First-principles data

| crystal | method | bulk modulus K [GPa] |
|---|---|---|
| T2-MgAl2C2 | PBEsol | 138 |